First-principles data

ZnHfO3 [R3c], (11-20) surface, 7.9 Å film
functional: PBEsol
surface energy γ: 1.37 J/m²

δ′-Ti2N [I41/amd], (001) surface, 4.4 Å film
functional: LDA
surface energy γ: 2.24 J/m²

niobium iron antimonide (NbFeSb) [#216], (1 1 0) facet, d_slab = 4.2 Å
functional: r²SCAN
surface energy γ: 1.98 J/m²

NaH [Fm-3m], (110) surface, 8.5 Å film
functional: PET-OMat-S (machine-learned potential)
surface energy γ: 0.46 J/m²